1. bare W(110), reaction [S]* + Hf(NO3)4 → NO3* + [S]Hf(NO3)3* at a full inhibitor layer of butanethiol (bound by BuSH → C4H9* + S* + ½ H2; 2.7 per nm²), less one molecule per cell,, 1.48 nm² cell: optB88-vdW//r²SCAN+rVV10 (remark: not checked against measurements; other bonds change too) reaction energy to the adsorbed products, relative to the separated reactants -11.40 eV, overall reaction energy, separated reactants to separated products -3.83 eV
2. bare In0.5Ga0.5As(110), etch step *InF2 + HF(g) → *InF2-F + H (on 1 As) (HF splitting its H-F bond; once the site has reacted with 2 HF), 1.46 nm² cell: RPBE//r²SCAN+rVV10 (remark: not checked against measurements; the alloy is an ordered stand-in) E(product) − E(separated reactants) -0.25 eV
3. the reaction SiClI2* → SiI2* + Cl* on Si/Ti-terminated C54-TiSi2(131) (axes a < b < c): rev-vdW-DF2 (remark: not checked against measurements) ΔE of reaction with adsorbates at infinite separation -0.36 eV
4. breakdown of Si(CH3)2 already adsorbed on molybdenum (110) into SiCH3* and CH3*: rev-vdW-DF2 (remark: not checked against measurements) ΔE of reaction with adsorbates at infinite separation -0.90 eV
5. a-SiO2 with an OH site density of 4.1 sites/nm², reaction O-[C3H9Si]* + Hf(NEtMe)4 → O-Hf(NEtMe)3* + [C3H9Si]NEtMe (Hf(NEtMe)4 = tetrakis(ethylmethylamido)hafnium) at a full inhibitor layer of (dimethylamino)trimethylsilane (bound by SiMe3(NMe2) + H* → SiC3H9* + C2H7N; 2.8 per nm²), less one molecule per cell,, 1.45 nm² of surface per supercell: rev-vdW-DF2//r²SCAN+rVV10 (remark: not checked against measurements; one patch of a glass that a learned potential made; other bonds change too; the slab has a lower form) overall reaction energy, separated reactants to separated products -1.81 eV
6. Ir(CH2CHCH2)(CO)2* → Ir(CH2CHCH2)(CO)* + CO* step on the Si-terminated IrSi(011) surface, indexed with b < a < c: r²SCAN+rVV10//rev-vdW-DF2 (remark: this method puts whole depositions too far uphill) ΔE of reaction with adsorbates at infinite separation -0.20 eV
7. surface reaction cyclo[CCCH2CHCCCH2CH](a) → CCH2CHCCCH2CHC(a) on the Ir(111) facet: optB88-vdW//rev-vdW-DF2 (remark: not checked against measurements) ΔE of reaction with adsorbates at infinite separation -0.55 eV
8. the reaction RuH2(PF3)* → RuH2* + PF3* on Ru/Si-terminated CsCl-type RuSi(110): RPBE//rev-vdW-DF2 (remark: this method puts whole depositions too far uphill) ΔE of reaction with adsorbates at infinite separation 0.29 eV